B2 RuV; LDA; electronic density of states near the Fermi level (within about 0.4 eV): 1.578 states/eV per atom
tetragonal SbTaZr$_{2}$ (P4/mmm, No. 123); OFR2; calculated bandgap energy: 0.00 eV
Pd6AlIn (R-3m), 2 + 2 superlattice; PBEsol; formation energy: -0.53 eV atom⁻¹
AlYAg2 (Fm-3m); HSE06; calculated bandgap energy: 0.00 eV
silicon monophosphide, sheet; HSEsol; CBM depth below vacuum: 4.38 eV
Zr8NiPtAlGa (P422), 1 + 1 superlattice; HSE03; electronic density of states near the Fermi level (within about 0.4 eV): 1.033 states/eV per atom
tetragonal Cu$_{3}$Ni (I4/mmm, No. 139); PET-OMat-S (machine-learned potential); average volume per atom: 11.5 A^3/atom
PdAu (Pm-3m), 1 + 1 superlattice; PBEsol; calculated bandgap energy: 0.00 eV